| compound | system | theory | vacuum-aligned highest occupied eigenvalue of the initial slab [eV] | energy of the slab's lowest unoccupied state relative to the vacuum level before reaction [eV] | outward dipole moment of the cell at the transition state relative to the unreacted surface [e Å] |
|---|---|---|---|---|---|
| (101) surface of α-cristobalite SiO2 with 4.9 Q³ silanols per nm² | reaction O-WF5* + iPrOH → O-WF4(OiPr)* + HF (co-reactant's ligand exchange; following O-H* + WF6 → O-WF5* + HF; the grafted W is bonded to one O of the surface), 1.63 nm² cell | r²SCAN+rVV10 | -8.51 | -5.16 | 0.25 |